{"compound": "NbTi", "space_group": "Pmmn", "method": "DFT-r2SCAN", "density of states at the Fermi level [states/eV per atom]": 0.901}
{"compound": "wurtzite GaAs", "space_group": "P63mc", "system": "-0.75% biaxial strain in the (0001) plane", "method": "RPBE", "energy relative to the unstrained cell [meV/atom]": 1.382, "mean in-plane stress, positive in tension [GPa]": -1.083}